{"compound": "monoclinic ordered Ga₀.₆Al₀.₄P(100) surface", "space_group": "C2, #5", "system": "17.2 Å slab", "method": "r2SCAN meta-GGA", "E_vac − E_CBM [eV]": 3.6}
{"compound": "cubic palladium phosphide sulfide(001) surface", "space_group": "P2₁3, #198", "system": "11.6 Å slab", "method": "DFT (PBEsol)", "E_vac − E_CBM [eV]": 5.1}
{"compound": "monoclinic Pb₃SSe₂(010) surface", "space_group": "P2₁/m, #11", "system": "8.5 Å slab", "method": "DFT (PBEsol)", "E_vac − E_CBM [eV]": 3.6}
{"compound": "wurtzite-derived cadmium germanium nitride(010) surface", "system": "13.7 Å slab", "method": "TASK", "E_vac − E_CBM [eV]": 3.7}
{"compound": "monoclinic LaCN₂F(110) surface", "space_group": "P2₁/m, #11", "system": "9.4 Å slab", "method": "rev-vdW-DF2", "E_vac − E_CBM [eV]": 2.4}
{"compound": "monoclinic In₅GaAs₂Sb₄(100) surface", "space_group": "C2, #5", "system": "13.4 Å slab", "method": "DFT-LDA", "E_vac − E_CBM [eV]": 4.5}
{"compound": "Al3BP3As", "space_group": "Pmm2", "system": "(100) surface, 9.2 Å film", "method": "MS2", "E_vac − E_CBM [eV]": 4.8}
{"compound": "LaTl5Te4", "space_group": "C2/m", "system": "(010) surface, 9.2 Å film", "method": "r2SCAN meta-GGA", "E_vac − E_CBM [eV]": 3.1}
{"compound": "Nb2Te3", "space_group": "P21/m", "system": "(110) surface, 9.5 Å film", "method": "r2SCAN+D3(BJ)-ATM", "E_vac − E_CBM [eV]": 3.6}
{"compound": "WMoS₂Se₂", "system": "isolated sheet", "method": "DFT (PBEsol)", "remark": "doubtful", "E_vac − E_CBM [eV]": 3.5}
{"compound": "monoclinic wolframite-type copper(II) tungstate(001) surface", "system": "10.0 Å slab", "method": "DFT (PBEsol)", "remark": "not the ground state", "E_vac − E_CBM [eV]": 7.1}
{"compound": "monoclinic CdSn₅Se₆(010) surface", "space_group": "C2/m, #12", "system": "12.5 Å slab", "method": "HISS", "E_vac − E_CBM [eV]": 3.7}
{"compound": "monoclinic MgMnF₄(001) surface", "space_group": "C2/c, #15", "system": "5.5 Å slab", "method": "HSE06 hybrid DFT", "E_vac − E_CBM [eV]": 2.2}
{"compound": "tetragonal ordered In₀.₄Ga₀.₆P(100) surface", "space_group": "I4̄m2, #119", "system": "7.9 Å slab", "method": "vdW-DF3-opt2", "E_vac − E_CBM [eV]": 4.2}
{"compound": "orthorhombic indium(III) sulfide(010) surface", "space_group": "Fddd, #70", "system": "10.7 Å slab", "method": "DFT (PBEsol)", "E_vac − E_CBM [eV]": 5.0}
{"compound": "triclinic MgGeF₄", "space_group": "P1, #1", "system": "isolated sheet, 1L nanosheet", "method": "rVV10", "E_vac − E_CBM [eV]": 1.8}